{"compound": "gaseous W(CO)5(SMe2)", "system": "name: pentacarbonyl(dimethyl sulfide)tungsten", "method": "G0W0@ωB97X-D3(BJ)//ωB97X-D3(BJ)", "remark": "not checked against measurements", "binding energy of occupied level 1 (counted from the highest, with levels of like energy grouped) [eV]": 7.4, "binding energy of occupied level 2 (counted from the highest, with levels of like energy grouped) [eV]": 7.5, "binding energy of occupied level 3 (counted from the highest, with levels of like energy grouped) [eV]": 7.8, "binding energy of occupied level 4 (counted from the highest, with levels of like energy grouped) [eV]": 10.4, "binding energy of occupied level 5 (counted from the highest, with levels of like energy grouped) [eV]": 12.6, "binding energy of occupied level 6 (counted from the highest, with levels of like energy grouped) [eV]": 13.5}
{"compound": "gaseous Co(CO)2(NO)", "system": "name: dicarbonyl(nitrosyl)cobalt", "method": "G0W0@ωB97X-D3(BJ)//ωB97X-D3(BJ)", "remark": "not checked against measurements; spin-contaminated", "binding energy of occupied level 1 (counted from the highest, with levels of like energy grouped) [eV]": 8.1, "binding energy of occupied level 2 (counted from the highest, with levels of like energy grouped) [eV]": 8.3, "binding energy of occupied level 3 (counted from the highest, with levels of like energy grouped) [eV]": 8.5, "binding energy of occupied level 4 (counted from the highest, with levels of like energy grouped) [eV]": 8.8, "binding energy of occupied level 5 (counted from the highest, with levels of like energy grouped) [eV]": 9.1, "binding energy of occupied level 6 (counted from the highest, with levels of like energy grouped) [eV]": 9.3}
{"compound": "gaseous AlMe(NMe3)", "system": "name: methyl(trimethylamine)aluminium", "method": "G0W0@ωB97X-D3(BJ)//ωB97X-D3(BJ)", "binding energy of occupied level 1 (counted from the highest, with levels of like energy grouped) [eV]": 6.4}
{"compound": "gaseous Ge(OH)2", "system": "name: dihydroxogermanium", "method": "G0W0@ωB97X-D3(BJ)//ωB97X-D3(BJ)", "binding energy of occupied level 1 (counted from the highest, with levels of like energy grouped) [eV]": 10.3, "binding energy of occupied level 2 (counted from the highest, with levels of like energy grouped) [eV]": 11.7, "binding energy of occupied level 3 (counted from the highest, with levels of like energy grouped) [eV]": 12.7, "binding energy of occupied level 4 (counted from the highest, with levels of like energy grouped) [eV]": 12.8, "binding energy of occupied level 5 (counted from the highest, with levels of like energy grouped) [eV]": 14.2, "binding energy of occupied level 6 (counted from the highest, with levels of like energy grouped) [eV]": 16.9}
{"compound": "gaseous SnMe3(CH2SiMe3)", "system": "name: trimethyl(trimethylsilylmethyl)tin", "method": "G0W0@ωB97X-D3(BJ)//ωB97X-D3(BJ)", "binding energy of occupied level 1 (counted from the highest, with levels of like energy grouped) [eV]": 9.5}
{"compound": "gaseous Mn(OH)(hfac)", "system": "name: (hexafluoroacetylacetonato)(hydroxo)manganese", "method": "G0W0@ωB97X-D3(BJ)//ωB97X-D3(BJ)", "remark": "not checked against measurements", "binding energy of occupied level 1 (counted from the highest, with levels of like energy grouped) [eV]": 10.0, "binding energy of occupied level 2 (counted from the highest, with levels of like energy grouped) [eV]": 10.0, "binding energy of occupied level 3 (counted from the highest, with levels of like energy grouped) [eV]": 10.3, "binding energy of occupied level 4 (counted from the highest, with levels of like energy grouped) [eV]": 10.7, "binding energy of occupied level 5 (counted from the highest, with levels of like energy grouped) [eV]": 10.7, "binding energy of occupied level 6 (counted from the highest, with levels of like energy grouped) [eV]": 11.0}
{"compound": "gaseous HCNH", "system": "name: iminomethyl radical", "method": "G0W0@ωB97X-D3(BJ)//ωB97X-D3(BJ)", "remark": "not checked against measurements", "binding energy of occupied level 1 (counted from the highest, with levels of like energy grouped) [eV]": 8.9, "binding energy of occupied level 2 (counted from the highest, with levels of like energy grouped) [eV]": 12.9, "binding energy of occupied level 3 (counted from the highest, with levels of like energy grouped) [eV]": 13.1, "binding energy of occupied level 4 (counted from the highest, with levels of like energy grouped) [eV]": 14.5, "binding energy of occupied level 5 (counted from the highest, with levels of like energy grouped) [eV]": 16.5, "binding energy of occupied level 6 (counted from the highest, with levels of like energy grouped) [eV]": 17.1}
{"compound": "gaseous HNC", "system": "name: hydrogen isocyanide", "method": "G0W0@ωB97X-D3(BJ)//ωB97X-D3(BJ)", "binding energy of occupied level 1 (counted from the highest, with levels of like energy grouped) [eV]": 12.3, "binding energy of occupied level 2 (counted from the highest, with levels of like energy grouped) [eV]": 14.1}
{"compound": "gaseous InCl(OH)2", "system": "name: chlorodihydroxoindium", "method": "G0W0@ωB97X-D3(BJ)//ωB97X-D3(BJ)", "binding energy of occupied level 1 (counted from the highest, with levels of like energy grouped) [eV]": 11.7}
{"compound": "gaseous ZrF4(OMe2)", "system": "name: (dimethyl ether)tetrafluorozirconium", "method": "G0W0@ωB97X-D3(BJ)//ωB97X-D3(BJ)", "remark": "not checked against measurements", "binding energy of occupied level 1 (counted from the highest, with levels of like energy grouped) [eV]": 12.1, "binding energy of occupied level 2 (counted from the highest, with levels of like energy grouped) [eV]": 13.8, "binding energy of occupied level 3 (counted from the highest, with levels of like energy grouped) [eV]": 14.1, "binding energy of occupied level 4 (counted from the highest, with levels of like energy grouped) [eV]": 14.4, "binding energy of occupied level 5 (counted from the highest, with levels of like energy grouped) [eV]": 14.8, "binding energy of occupied level 6 (counted from the highest, with levels of like energy grouped) [eV]": 15.2}
{"compound": "gaseous SiH2(thf)", "system": "name: dihydrido(tetrahydrofuran)silicon", "method": "G0W0@ωB97X-D3(BJ)//ωB97X-D3(BJ)", "binding energy of occupied level 1 (counted from the highest, with levels of like energy grouped) [eV]": 7.5, "binding energy of occupied level 2 (counted from the highest, with levels of like energy grouped) [eV]": 10.5, "binding energy of occupied level 3 (counted from the highest, with levels of like energy grouped) [eV]": 11.8, "binding energy of occupied level 4 (counted from the highest, with levels of like energy grouped) [eV]": 13.1, "binding energy of occupied level 5 (counted from the highest, with levels of like energy grouped) [eV]": 13.2, "binding energy of occupied level 6 (counted from the highest, with levels of like energy grouped) [eV]": 13.6}
{"compound": "gaseous GaClI", "system": "name: chloroiodogallium", "method": "G0W0@ωB97X-D3(BJ)//ωB97X-D3(BJ)", "remark": "not checked against measurements", "binding energy of occupied level 1 (counted from the highest, with levels of like energy grouped) [eV]": 8.8, "binding energy of occupied level 2 (counted from the highest, with levels of like energy grouped) [eV]": 10.2, "binding energy of occupied level 3 (counted from the highest, with levels of like energy grouped) [eV]": 10.4, "binding energy of occupied level 4 (counted from the highest, with levels of like energy grouped) [eV]": 11.6, "binding energy of occupied level 5 (counted from the highest, with levels of like energy grouped) [eV]": 12.0, "binding energy of occupied level 6 (counted from the highest, with levels of like energy grouped) [eV]": 12.5}
{"compound": "gaseous RhH(PF3)2", "system": "name: hydridobis(trifluorophosphine)rhodium", "method": "G0W0@ωB97X-D3(BJ)//ωB97X-D3(BJ)", "remark": "not checked against measurements", "binding energy of occupied level 1 (counted from the highest, with levels of like energy grouped) [eV]": 8.7, "binding energy of occupied level 2 (counted from the highest, with levels of like energy grouped) [eV]": 9.1, "binding energy of occupied level 3 (counted from the highest, with levels of like energy grouped) [eV]": 9.3, "binding energy of occupied level 4 (counted from the highest, with levels of like energy grouped) [eV]": 10.3, "binding energy of occupied level 5 (counted from the highest, with levels of like energy grouped) [eV]": 12.8, "binding energy of occupied level 6 (counted from the highest, with levels of like energy grouped) [eV]": 12.9}
{"compound": "gaseous Si(tBu)Cl2", "system": "name: (tert-butyl)dichlorosilicon", "method": "G0W0@ωB97X-D3(BJ)//ωB97X-D3(BJ)", "remark": "not checked against measurements", "binding energy of occupied level 1 (counted from the highest, with levels of like energy grouped) [eV]": 8.5, "binding energy of occupied level 2 (counted from the highest, with levels of like energy grouped) [eV]": 10.7, "binding energy of occupied level 3 (counted from the highest, with levels of like energy grouped) [eV]": 11.1, "binding energy of occupied level 4 (counted from the highest, with levels of like energy grouped) [eV]": 11.7, "binding energy of occupied level 5 (counted from the highest, with levels of like energy grouped) [eV]": 12.1, "binding energy of occupied level 6 (counted from the highest, with levels of like energy grouped) [eV]": 12.3}
{"compound": "gaseous RhCp(OH2)", "system": "name: aqua(cyclopentadienyl)rhodium", "method": "G0W0@ωB97X-D3(BJ)//ωB97X-D3(BJ)", "remark": "not checked against measurements", "binding energy of occupied level 1 (counted from the highest, with levels of like energy grouped) [eV]": 6.2, "binding energy of occupied level 2 (counted from the highest, with levels of like energy grouped) [eV]": 6.9, "binding energy of occupied level 3 (counted from the highest, with levels of like energy grouped) [eV]": 7.4, "binding energy of occupied level 4 (counted from the highest, with levels of like energy grouped) [eV]": 7.8, "binding energy of occupied level 5 (counted from the highest, with levels of like energy grouped) [eV]": 8.0, "binding energy of occupied level 6 (counted from the highest, with levels of like energy grouped) [eV]": 8.7}
{"compound": "gaseous BO(OH)", "system": "name: hydroxooxoboron", "method": "G0W0@ωB97X-D3(BJ)//ωB97X-D3(BJ)", "binding energy of occupied level 1 (counted from the highest, with levels of like energy grouped) [eV]": 12.5, "binding energy of occupied level 2 (counted from the highest, with levels of like energy grouped) [eV]": 12.8, "binding energy of occupied level 3 (counted from the highest, with levels of like energy grouped) [eV]": 14.9, "binding energy of occupied level 4 (counted from the highest, with levels of like energy grouped) [eV]": 15.6, "binding energy of occupied level 5 (counted from the highest, with levels of like energy grouped) [eV]": 16.5}